[DD-r2SCAN] 4H-carborundum, hydrogen-carbon pair (H_i–C_Si), at a cubic (k) Si lattice site, total spin moment 1 μB in the 0 charge state and 0 μB in the -1 charge state: configuration-coordinate difference ΔQ between the q = 0 and q = -1 equilibrium geometries = 1.04 amu^½ Å, largest atomic displacement between the 0 and -1 charge states = 0.37 angstrom
[PBEsol ΔSCF on r2SCAN+rVV10 geometries] clean Co(0001) surface, surface Co atom (bonded to 9 Co, and to O of the adsorbate; 0.1 Å above the adsorbate-free surface's top heavy atom; one of 3 alike) beside adsorbed atomic O, adsorbed at an areal density of 1.19/nm² (remark: its calibration, in a metal, may not carry over; about the mean of a spin-split line): Co 2p3/2 core-level binding energy relative to E_F (calibrated against one experimental peak) = 778.35 eV
[RPBE + a Boltzmann size-effect model] L10 TiGa [P4/mmm], averaged over orientations, single crystal with fully diffuse surfaces (remark: not checked against measurements; its bulk resistivity comes from a calculation that missed its lab check): 295 K resistivity of a square nanowire, 5 nm × 5 nm cross-section = 40.5 μΩ cm, 295 K resistivity of a square nanowire, 10 nm × 10 nm cross-section = 29.5 μΩ cm, 295 K resistivity of a square nanowire, 20 nm × 20 nm cross-section = 24.0 μΩ cm, 295 K resistivity of a square nanowire, 50 nm × 50 nm cross-section = 20.9 μΩ cm
[r2SCAN+rVV10] a rearranged form of bare β-Ga2O3(010), after adsorbing 2.9 HCl per nm², 1.37 nm² cell: number of cleaved back bonds in the supercell = 0.0
[B3LYP-D4/C-PCM with 12 explicit outer waters] aqueous-phase [Pb(NH3)(H2O)5]2+, pentagonal pyramidal, singlet: mean length of the Pb–ammine bonds = 2.453 angstrom, Pb–water bond distance (avg.) = 2.706 angstrom, n_HB donated to outer-shell waters = 10, hydrogen-bond number N_HB (donor: outer waters, acceptor: solute) = 5
[LAK on r2SCAN geometries] amorphous InZnO_x (In/Zn = 1/3), Zn atom (bonded to 4 O; 2.63 Å from the defect) at interstitial H (charge -1; as H on metal; nearest metals Zn at 1.7 Å, Zn at 1.7 Å, Zn at 2.6 Å, In at 3.0 Å and Zn at 3.1 Å) (remark: such values missed their lab check; a learned potential made the glass; usually not the lowest form at this charge; includes a lasting rearrangement of the glass): ⁶⁷Zn quadrupolar coupling constant C_Q = 16.6 MHz
[RPBE ΔSCF on r2SCAN+rVV10 geometries] Ir(111), with a quarter layer of O in fcc hollows (2×2), W atom (bonded to 6 F, and to O of the surface) of intact adsorbed WF6, coverage 0.98 per nm² (remark: not checked against measurements; partly dissociated, with a bond stretched by over 18%; a bond of the surface opens; less sure for a transition metal in a compound): ΔBE(W 4f7/2) vs. W bonded to 6 F in gas-phase WF6, after adding the work function Φ of the adsorbate-free surface = -5.16 eV
[rev-vdW-DF2] single Cu adatom on a MoTe2 monolayer, adsorbed without reacting with the surface (remark: the same calculation in r2SCAN+rVV10 missed its lab check): −E_ads, relative to the free atom (positive for stable adsorption) = 1.35 eV